Calculated properties

[DFT (r2SCAN)] Ag₂Mg₉Ba (space group I4₁/amd, tetragonal), (312) slab: specific surface energy = 0.84 J/m²
[r2SCAN+rVV10] Hf₃Na₂Te₆ (space group C2/m, monoclinic), (001) slab: specific surface energy = 0.38 J/m²
[r2SCAN+rVV10] HgZn2S3 (space group Imm2), (130) surface: specific surface energy = 0.69 J/m²
[DFT (r2SCAN)] CuCsS₄ (space group P2₁2₁2₁, orthorhombic), (012) slab (remark: perhaps lowered by a distortion): specific surface energy = 0.23 J/m²
[r2SCAN+rVV10] Sr₃Si₂As₄ (space group C2/c, monoclinic), (24-1) slab: specific surface energy = 0.67 J/m²
[r2SCAN+rVV10] AlGa₃Sb₄ (space group P-43m, cubic), (331) slab (remark: may be polar): specific surface energy = 0.85 J/m²
[DFT (r2SCAN)] chalcopyrite SnZnP₂, (112) slab (remark: may be polar): specific surface energy = 1.01 J/m²
[DFT (r2SCAN)] Zr₄GaN₃ (space group P6₃/mmc, hexagonal), (10-12) slab: specific surface energy = 2.06 J/m²